When the reaction SiN(CH3)2* → N(CH3)2* + Si* on Ru/Si-terminated CsCl-type RuSi(110) precovered with 14.4 Si per nm² (cell cross-section 0.97 nm^2) is calculated with rev-vdW-DF2 (remark: not checked against measurements; the surface itself rearranges; an adsorbed state may be short-lived), the surface reaction energy ΔE, each adsorbate in its own cell is 0.02 eV.
When the reaction O-AlCl2* + H2O → O-AlCl(OH)* + HCl (co-reactant's ligand exchange; following O-H* + AlCl3 → O-AlCl2* + HCl; the grafted Al is bonded to one O and one OH of the surface) on hydroxylated (0001) slab of hexagonal La2O3 bearing 10.0 OH per square nanometer of surface (periodic surface cell, 1.20 nm²) is calculated with ωB97M-V//r2SCAN+rVV10 (remark: not checked against measurements; other bonds change too), the E_rxn (separated products vs. separated reactants) is 0.43 eV, the product-complex energy relative to the separated reactants (products adsorbed, not yet desorbed) is 0.19 eV and the E_des (product) is 0.24 eV.